Formula  Functional  Remark  Result
the gas-phase ion-pair formation e⁻ + SH(NMe2) → SH⁻ + NMe2⁺ (rearranged) + e⁻  r2SCAN-D4//ωB97X-D3(BJ)  not checked against measurements  thermochemical threshold energy at 0 K 6.05 eV
reaction of adsorbed cyclo[CH(O)CH2CH2CHCHCH2CH2CH] with adsorbed O to adsorbed cyclo[CCH(O)CH2CH2CHCHCH2CH2] and OH on Ir(100)  optB88-vdW//rev-vdW-DF2  the same calculation in rev-vdW-DF2 missed its lab check  activation barrier from the separately adsorbed reactants 0.67 eV